First-principles data

* AlSb (F4̄3m, cubic), (110) surface, 17.5 Å film: RPBE theoretical minimum direct band gap 1.352 eV [observed: bulk AlSb (zincblende, F-43m): smallest direct gap 2.3 eV (0 K, at zone centre)]
* MgHf2N3I (P4/mmm): r2SCAN+SOC DOS near EF (about ±0.4 eV) 0.192 states/eV per atom
* Mg₂N₄SiSn (I4̄, tetragonal), (100) surface, 4.7 Å film: LDA theoretical minimum direct band gap 1.015 eV
* GeIrNiSi (Pmn2₁, orthorhombic): PBE enthalpy of formation -0.49 eV atom⁻¹
* AlTi (Amm2, orthorhombic): PBE theoretical density 3.787 g/cm^3, mean nearest-neighbour (NN) spacing 2.740 Å, lattice parameter a 4.489 Å, b-axis length 8.291 Å, c lattice constant 5.290 Å, mean Ti–neighbor distance (12 nearest neighbors) 2.867 Å [observed: AlTi (γ, tetragonal, P4/mmm): density 3.84 g/cm³]
* AuCeSb₂ (P4/nmm, tetragonal): PET-OMat-S (machine-learned potential) mean atomic volume 25.1 A^3/atom
* BiSbSe₂Te, neutral V_Te defect (next to 4 Bi and 2 Sb) in a sheet, 20-atom cell: r2SCAN (remark: doubtful) total spin moment per cell 0.222 Bohr magnetons, largest local magnetic moment (spin contribution) 0.041 Bohr magnetons
* CdHgS₂ (R3m, rhombohedral), (112̄0) surface, 8.4 Å film: PBE surface energy per unit area 0.25 J/m²